DFT results

- orthorhombic ScPtGa in Pnma, single-crystalline, (110) top surface, in-plane current with I ⟂ [001], specularity parameter p = 0 at all surfaces: r²SCAN + a Boltzmann size-effect model (remark: not checked against measurements; its bulk resistivity comes from a calculation that missed its lab check) 295 K resistivity of a 5 nm-thick film 37.5 μΩ-cm, 295 K resistivity of a 10 nm-thick film 30.2 μΩ-cm, 295 K resistivity of a 20 nm-thick film 26.7 μΩ-cm
- orthorhombic YCoSi₂ in Cmcm, single-crystalline, (011) top surface, in-plane current with I ⟂ [100], specularity parameter p = 0 at all surfaces: r²SCAN + a Boltzmann size-effect model (remark: not checked against measurements; its bulk resistivity comes from a calculation that missed its lab check) 295 K resistivity of a 5 nm-thick film 113 μΩ-cm, 295 K resistivity of a 10 nm-thick film 91.3 μΩ-cm, 295 K resistivity of a 20 nm-thick film 80.5 μΩ-cm
- MoB in I41/amd, (110) top surface, current in that plane and perpendicular to [1-10], single crystal with fully diffuse surfaces: r²SCAN + a Boltzmann size-effect model (remark: not checked against measurements; its bulk resistivity comes from a calculation that missed its lab check) 295 K resistivity of a 5 nm-thick film 30.8 μΩ-cm, 295 K resistivity of a 10 nm-thick film 23.6 μΩ-cm, 295 K resistivity of a 20 nm-thick film 19.8 μΩ-cm
- tetragonal LaCu₂Si₂ in I4/mmm, single-crystalline, (001) top surface, in-plane current with I ⟂ [100], specularity parameter p = 0 at all surfaces: r²SCAN + a Boltzmann size-effect model (remark: not checked against measurements; its bulk resistivity comes from a calculation that missed its lab check) 295 K resistivity of a 5 nm-thick film 23.1 μΩ-cm, 295 K resistivity of a 10 nm-thick film 18.6 μΩ-cm, 295 K resistivity of a 20 nm-thick film 16.0 μΩ-cm
- α-tungsten monoboride, single-crystalline, (111) top surface, in-plane current with I ⟂ [11̄0], specularity parameter p = 0 at all surfaces: r²SCAN + a Boltzmann size-effect model (remark: not checked against measurements; its bulk resistivity comes from a calculation that missed its lab check) 295 K resistivity of a 5 nm-thick film 32.6 μΩ-cm, 295 K resistivity of a 10 nm-thick film 25.7 μΩ-cm, 295 K resistivity of a 20 nm-thick film 22.0 μΩ-cm